Calculated properties

1. SrPbZr2O6 (space group Pmm2), using the CaPbZr2O6 cell parameters: GGA-PBEsol (remark: doubtful) electron effective mass m* 1.37 m_0
2. SnSi3O8 (space group P3): r²SCAN theoretical density 2.620 g/cm^3, mean nearest-neighbour distance 1.635 Å, cell parameter a 5.187 Å, unit cell dimension c 9.003 Å, average of the 4 shortest interatomic distances from the Sn site 1.925 Å
3. Ge2N2O (space group Cc), +1% uniaxial strain along [010]: WC theoretical bandgap energy 2.44 eV
4. CoNiSi (space group F-43m): GGA-PBEsol E_form -0.07 eV atom⁻¹
5. MoS2, 2D sheet: non-SCC DFTB+LJ (tight binding) reciprocal of the direction-averaged inverse hole effective mass 0.694 m_0
6. NaHg2 (space group Fd-3m), 2.5 GPa: GGA-PBE (remark: doubtful) electronic DOS in a window of about ±0.2 eV centered on the Fermi energy 0.345 states/eV per atom
7. NiPd2Zn (space group P4/mmm): r²SCAN (remark: doubtful) net magnetic moment μ 0.19 μ_B/atom
8. Ni2Al5 (space group I4/mmm), +2.4% strain along [110], no Poisson relaxation: GGA-PBE (remark: doubtful) energy difference ΔE with respect to the unstrained lattice 4.162 meV atom⁻¹
9. CdI2-type MgBr2, under biaxial strain of -1% in the (0001) plane: PBE+D3(BJ) relative change in the (0001) interplanar spacing 0.587 %
10. L12 Cu3Au: GGA-PBE (remark: without LO-TO splitting) highest-frequency Γ mode without LO–TO splitting 203 1/cm
11. BaMg4Si3 (space group P4/mmm): GGA-PBE electronic DOS in a window of about ±0.2 eV centered on the Fermi energy 0.170 states/eV per atom
12. ordered PtGe0.5Si0.5 (space group Pmn2_1), +2% biaxial strain parallel to (010), zero out-of-plane strain: GGA-PBEsol mean nearest-neighbour distance 2.463 Å, smallest first-neighbour distance of platinum 2.425 Å, longest Pt–neighbour distance in the first coordination sphere 3.053 Å
13. RuPtNi2Ge4 (space group Pm), under biaxial strain of +2.4% in the (001) plane: PW91 theoretical bandgap energy 0.00 eV
14. CuIn2GeO6 (space group P-6m2), 16 GPa: GGA-PBE cell volume per atom 11.2 Å3/atom
15. Pt5PdGe2Si (space group Amm2), uniaxially strained by +3% along [010]: r²SCAN cell volume per atom 15.2 Å3/atom
16. In2AsN (space group P-4m2): r2SCAN+rVV10 (remark: doubtful) electronic DOS in a window of about ±0.2 eV centered on the Fermi energy 0.090 states/eV per atom